Within r2SCAN+rVV10, the reaction TaCl5 → TaCl4* + Cl* (dissociative adsorption) on clean Si(100) p(2×2) with buckled dimers (A_cell = 1.18 nm²) is found to have a dipole change Δp along the outward normal, adsorbed products vs. surface before the step of 0.16 e Å.